DFT results

Calculations on monoclinic MnNiLa2O6 (C2/m) with r2SCAN+U yield a total magnetic moment per atom of 0.50 Bohr magnetons per atom. In experiments on MnNiLa2O6 (double perovskite, P21/c), the saturation moment per atom is 0.496 μB (ceramic, low temperature). With r2SCAN+rVV10, we obtain for tetragonal Pt6PdUTh2 (I4/mmm) a total magnetic moment per atom of 0.00 Bohr magnetons per atom. Calculations on triclinic PbLi2K2O4 (P-1) with DFT (r2SCAN) yield a total magnetic moment per atom of 0.00 Bohr magnetons per atom. Calculations on LaMoN3 (Pna21) with DFT (r2SCAN) yield a total magnetic moment per atom of 0.00 Bohr magnetons per atom. Calculations on hexagonal TaC (P6_3/mmc) with DFT (r2SCAN) yield a total magnetic moment per atom of 0.00 Bohr magnetons per atom. Calculations on tetragonal Mn2SrSbAs (I4mm) with DFT (r2SCAN) yield a total magnetic moment per atom of 0.00 Bohr magnetons per atom. With r2SCAN+D3, we obtain for tetragonal NbTi2H2 (I4/mmm) a total magnetic moment per atom of 0.00 Bohr magnetons per atom. Calculations on α-Bi2Rh with DFT (PBE) yield a total magnetic moment per atom of 0.00 Bohr magnetons per atom. Calculations on tetragonal WVTi2C4 (I4/mmm) with DFT (r2SCAN) yield a total magnetic moment per atom of 0.00 Bohr magnetons per atom. With HSE06+D3, we obtain for NaSbTeSe (R3m) a total magnetic moment per atom of 0.00 Bohr magnetons per atom. With PBE0, we obtain for tetragonal WBaO4 (P4/nbm) a total magnetic moment per atom of 0.00 Bohr magnetons per atom. With r2SCAN+rVV10, we obtain for tetragonal Zn4Ni2RbSb2 (I4/mmm) a total magnetic moment per atom of 0.00 Bohr magnetons per atom. Calculations on LiIn3P2Te2 (P-4m2) with HSEsol yield a total magnetic moment per atom of 0.00 Bohr magnetons per atom. Calculations on monoclinic EuO2H2I (P2_1/m) with DFT (r2SCAN) (remark: the magnetic order is undecided) yield a total magnetic moment per atom of 1.04 Bohr magnetons per atom. With r2SCAN+rVV10, we obtain for trigonal Zr3LuTlS8 (P-3m1) a total magnetic moment per atom of 0.00 Bohr magnetons per atom. With vdW-DF-cx, we obtain for hexagonal AsTeCl (P6_3mc) a total magnetic moment per atom of 0.00 Bohr magnetons per atom. With DFT (r2SCAN), we obtain for Ca2CrAs2 (Ibam) a total magnetic moment per atom of 0.00 Bohr magnetons per atom. With DFT (r2SCAN), we obtain for tetragonal CdCu2La2 (P4/mbm) a total magnetic moment per atom of 0.00 Bohr magnetons per atom. With DFT (r2SCAN), we obtain for cubic TcCs2Cl6 (Fm-3m) a total magnetic moment per atom of 0.00 Bohr magnetons per atom. With r2SCAN+rVV10, we obtain for orthorhombic Ni4KSe4 (Cmmm) (remark: the magnetic order is undecided) a total magnetic moment per atom of 0.00 Bohr magnetons per atom. Calculations on CaTiO3 (P4/mbm) with hybrid DFT (HSE06) yield a total magnetic moment per atom of 0.00 Bohr magnetons per atom. With DFT (r2SCAN), we obtain for Li3ScP2 (P-3m1) a total magnetic moment per atom of 0.00 Bohr magnetons per atom. Calculations on Li3Ge (Cmmm) with DFT (PBE) yield a total magnetic moment per atom of 0.00 Bohr magnetons per atom. With DFT (r2SCAN), we obtain for fcc Ba a total magnetic moment per atom of 0.00 Bohr magnetons per atom.